Compound  Space group  Case  Method  Remark  Equilibrium activation energy of diffusion by Rh vacancies, from its most stable site (Rh-rich) [eV]  Equilibrium activation energy of diffusion by Rh vacancies, from its most stable site (Al-rich) [eV]
RhAl  Pm-3m  dissolved Ni, rich limits set by the pure elements or spontaneous vacancies, ignoring other compounds  RPBE on r2SCAN geometries  the same calculation in r2SCAN missed its lab check; this route is in doubt  5.86  3.05